Simulation summary

| formula | symmetry | theory | result |
|---|---|---|---|
| Cs2TlAcCl6 | P21/c | r²SCAN+rVV10 | average volume of cesium atoms by Bader partitioning 39.7 Å^3; average volume of thallium atoms by Bader partitioning 31.9 Å^3; average volume of actinium atoms by Bader partitioning 24.3 Å^3; average volume of chlorine atoms by Bader partitioning 37.7 Å^3 |
| C15H16O4S | P-1 | r²SCAN+rVV10 | average volume of carbon atoms by Bader partitioning 10.2 Å^3; average volume of hydrogen atoms by Bader partitioning 6.6 Å^3; average volume of oxygen atoms by Bader partitioning 16.3 Å^3; average volume of sulfur atoms by Bader partitioning 5.7 Å^3 |
| Cu3Au-type MnZn3 | - | r2SCAN | average volume of manganese atoms by Bader partitioning 12.7 Å^3; average volume of zinc atoms by Bader partitioning 14.2 Å^3 |
| C8H13NO5S | Cmc21 | r²SCAN+rVV10 | average volume of carbon atoms by Bader partitioning 7.4 Å^3; average volume of hydrogen atoms by Bader partitioning 5.9 Å^3; average volume of oxygen atoms by Bader partitioning 16.5 Å^3; average volume of nitrogen atoms by Bader partitioning 12.0 Å^3; average volume of sulfur atoms by Bader partitioning 14.3 Å^3 |
| BaSeS2 | C2/c | r²SCAN+rVV10 | average volume of barium atoms by Bader partitioning 26.5 Å^3; average volume of selenium atoms by Bader partitioning 26.6 Å^3; average volume of sulfur atoms by Bader partitioning 28.9 Å^3 |
| Y2Ir2Al | C2/c | r2SCAN | average volume of yttrium atoms by Bader partitioning 15.5 Å^3; average volume of iridium atoms by Bader partitioning 30.2 Å^3; average volume of aluminum atoms by Bader partitioning 10.5 Å^3 |
| Ti5RhGa6 | Immm | r2SCAN | average volume of titanium atoms by Bader partitioning 11.6 Å^3; average volume of rhodium atoms by Bader partitioning 18.9 Å^3; average volume of gallium atoms by Bader partitioning 17.6 Å^3 |
| alpha-Y2NCl3 | - | r2SCAN | average volume of yttrium atoms by Bader partitioning 14.3 Å^3; average volume of nitrogen atoms by Bader partitioning 17.1 Å^3; average volume of chlorine atoms by Bader partitioning 28.5 Å^3 |
| ordered AuBr1.5Cl0.5 | P-1 | r²SCAN+rVV10 | average volume of gold atoms by Bader partitioning 22.8 Å^3; average volume of bromine atoms by Bader partitioning 29.7 Å^3; average volume of chlorine atoms by Bader partitioning 29.4 Å^3 |
| Mn3Ni2RhP3 | Amm2 | r2SCAN | average volume of manganese atoms by Bader partitioning 10.1 Å^3; average volume of nickel atoms by Bader partitioning 10.8 Å^3; average volume of rhodium atoms by Bader partitioning 15.1 Å^3; average volume of phosphorus atoms by Bader partitioning 15.0 Å^3 |
| BaRhAsF | P4/nmm | r2SCAN | average volume of barium atoms by Bader partitioning 24.6 Å^3; average volume of rhodium atoms by Bader partitioning 19.0 Å^3; average volume of arsenic atoms by Bader partitioning 24.1 Å^3; average volume of fluorine atoms by Bader partitioning 14.9 Å^3 |
| Ba3AmTa2O9 | P-3m1 | r2SCAN | average volume of barium atoms by Bader partitioning 23.3 Å^3; average volume of americium atoms by Bader partitioning 17.7 Å^3; average volume of tantalum atoms by Bader partitioning 9.2 Å^3; average volume of oxygen atoms by Bader partitioning 13.8 Å^3 |